First-principles data

formula	space group	case	theory	energy position of the topmost occupied 4f state from r²SCAN+U [eV]	position of the lowest unoccupied 4f level (r2SCAN+U) [eV]
CaDy3Ni6O2P6	P4mm, tetragonal	U: 5, valence: 3	r²SCAN+U, with Dy³⁺ and U = 5 eV	-4.1	1.6
HgO8SmW2	P-1, triclinic	U: 5, valence: 3	r²SCAN+U, with Sm³⁺ and U = 5 eV	-3.1	2.9
Dy4GeMg2O12Zr	P-1, triclinic	U: 5, valence: 3	r²SCAN+U, with Dy³⁺ and U = 5 eV	-1.4	4.9